Calculations on single Al atom on suspended h-BN monolayer with a tetravacancy centred on one N whose 6 edge atoms are each terminated by one H (where it lands) with r²SCAN+rVV10 yield a distance of closest approach between Al and H atoms of 2.68 Å.